Simulation summary

orthorhombic Al4CO4 (space group Cmc2_1, no. 36), +2% uniaxial strain along [010] by PBEsol+D3(BJ) → mean electronic relative permittivity 3.343, long-wavelength refractive index (mean over directions) 1.829; vs measured: unstrained Al4CO4 (orthorhombic): refractive index = 1.985 (at 589 nm, least principal value)
tetragonal hafnium oxide (HfO2) (space group P4_2/nmc, no. 137) by DFT (LDA) → mean electronic relative permittivity 5.170, long-wavelength refractive index (mean over directions) 2.274, birefringence (extraordinary less ordinary index) -0.096; vs measured: HfO2 (phase not stated): electronic permittivity = 4 (refractive index squared), refractive index = 2.122 (at 589 nm)
SnGeSiN4 (space group Imma) by DFT-PBEsol (remark: doubtful) → mean electronic relative permittivity 6.716, mean lattice thermal conductivity at 300 K 23.01 W/(m K), mean lattice thermal conductivity at 300 K with a single isotope of each element 23.94 W/(m K), long-wavelength refractive index (mean over directions) 2.591
rhombohedral Ba2MgB2O6 (space group R-3m, no. 166) by DFT-PBEsol → mean electronic relative permittivity 3.556, long-wavelength refractive index (mean over directions) 1.886, birefringence (extraordinary less ordinary index) -0.129
Mg2Zn3Se3Te2 (space group Cm) by DFT-PBEsol → mean electronic relative permittivity 6.832, long-wavelength refractive index (mean over directions) 2.614
orthorhombic KTlGeCl5Br (space group Imm2, no. 44), on the lattice of RbTlGeCl5Br by DFT-PBEsol → mean electronic relative permittivity 3.713, long-wavelength refractive index (mean over directions) 1.927
rhombohedral indium gallium zinc oxide (InGaZnO4) (space group R3m, no. 160) by DFT-PBEsol (remark: doubtful) → mean electronic relative permittivity 4.627, long-wavelength refractive index (mean over directions) 2.151; vs measured: InGaZnO4 (phase not stated): electronic permittivity = 3.6
orthorhombic lanthanum sulfide (LaS2) (space group Immm, no. 71) by DFT-PBEsol → mean electronic relative permittivity 6.441, long-wavelength refractive index (mean over directions) 2.538
CdZnGeSe4 (space group I-4), +2.4% uniaxial strain along [100], other dimensions held by DFT-r2SCAN (remark: doubtful) → mean electronic relative permittivity 6.893, long-wavelength refractive index (mean over directions) 2.625
triclinic Au2In2TeSe3 (space group P1, no. 1) by DFT-r2SCAN → mean electronic relative permittivity 8.145, long-wavelength refractive index (mean over directions) 2.854
HfZrN2Se (space group C2/m) by DFT-PBEsol → mean electronic relative permittivity 10.39, long-wavelength refractive index (mean over directions) 3.223
K3Sc3SeS2Te3 (space group Cm) by DFT-PBEsol (remark: doubtful) → mean electronic relative permittivity 8.014, long-wavelength refractive index (mean over directions) 2.831
NaRb2TlBr6 (space group R-3), on the lattice of NaRb2TlCl6 by DFT-r2SCAN → mean electronic relative permittivity 3.645, long-wavelength refractive index (mean over directions) 1.909
orthorhombic Bi2O2S (space group Pnnm, no. 58), at 12 GPa by DFT-r2SCAN → mean electronic relative permittivity 9.795, long-wavelength refractive index (mean over directions) 3.130
rhombohedral GeHfO3 (space group R3m, no. 160) by DFT-PBEsol → mean electronic relative permittivity 4.928, mean lattice thermal conductivity at 300 K 7.968 W/(m K), lattice thermal conductivity across the c axis at 300 K 8.707 W/(m K), lattice thermal conductivity along the c axis at 300 K 6.490 W/(m K), mean lattice thermal conductivity at 300 K with a single isotope of each element 8.046 W/(m K), long-wavelength refractive index (mean over directions) 2.220
Na4Ag2Br3Cl3 (space group Amm2) by DFT-r2SCAN → mean electronic relative permittivity 3.245, long-wavelength refractive index (mean over directions) 1.801
orthorhombic ZnGaPO (space group Pca2_1, no. 29) by AK13 → mean electronic relative permittivity 6.259, long-wavelength refractive index (mean over directions) 2.502
monoclinic Mg2Si2PSbAs2 (space group C2, no. 5), -3% biaxial strain in the (001) plane by DFT-PBEsol (remark: doubtful) → mean electronic relative permittivity 11.13, long-wavelength refractive index (mean over directions) 3.337
Sr3LaY3O9 (space group R3) by r2SCAN+D3(BJ)-ATM → mean electronic relative permittivity 3.697, long-wavelength refractive index (mean over directions) 1.923, birefringence (extraordinary less ordinary index) 0.018
monoclinic sodium lithium tin oxide (Na2Li2SnO4) (space group C2/m, no. 12), +3% uniaxial strain along [100] by r2SCAN+D3(BJ) → mean electronic relative permittivity 2.938, long-wavelength refractive index (mean over directions) 1.714
monoclinic potassium calcium bromide (K2CaBr4) (space group C2/m, no. 12) by r2SCAN+D4 → mean electronic relative permittivity 2.730, long-wavelength refractive index (mean over directions) 1.652
CdSe (space group P42/mnm) by DFT-PBEsol (remark: doubtful: two programs disagree under PBEsol) → mean electronic relative permittivity 7.352, long-wavelength refractive index (mean over directions) 2.711; vs measured: CdSe (P63mc): electronic permittivity = 6.1, refractive index = 2.5 (300 K)
monoclinic NaICl2 (space group C2/c, no. 15) by DFT-r2SCAN → mean electronic relative permittivity 3.318, long-wavelength refractive index (mean over directions) 1.821
monoclinic K3BAsP (space group Cc, no. 9) by DFT-r2SCAN → mean electronic relative permittivity 4.154, long-wavelength refractive index (mean over directions) 2.038
cubic LiCa4B3N6 (space group Im-3m, no. 229) by HLE16 → mean electronic relative permittivity 3.849, long-wavelength refractive index (mean over directions) 1.962, birefringence (extraordinary less ordinary index) 0.000
CsPbTlCl6 (space group P312), +1% biaxial strain in the (11-20) plane by DFT-r2SCAN → mean electronic relative permittivity 2.827, long-wavelength refractive index (mean over directions) 1.681
monoclinic GaAlSTe2 (space group Cc, no. 9) by AK13 → mean electronic relative permittivity 5.930, long-wavelength refractive index (mean over directions) 2.435
orthorhombic CsRb3Sb2F10 (space group Amm2, no. 38) by DFT-PBEsol → mean electronic relative permittivity 2.434, long-wavelength refractive index (mean over directions) 1.560
Ga2Al2As3Sb (space group Fmm2) by DFT-PBEsol (remark: doubtful) → mean electronic relative permittivity 12.69, long-wavelength refractive index (mean over directions) 3.562
cubic Ba4Te3S (space group Pm-3m, no. 221) by DFT-PBEsol → mean electronic relative permittivity 5.980, long-wavelength refractive index (mean over directions) 2.446, birefringence (extraordinary less ordinary index) 0.000
tetragonal strontium actinium aluminum oxide (SrAcAlO4) (space group I4mm, no. 107) by AM05 → mean electronic relative permittivity 4.178, long-wavelength refractive index (mean over directions) 2.044, birefringence (extraordinary less ordinary index) 0.000
tetragonal Rb2TaSBr5 (space group I4mm, no. 107) by DFT-PBEsol → mean electronic relative permittivity 4.004, long-wavelength refractive index (mean over directions) 2.001, birefringence (extraordinary less ordinary index) -0.019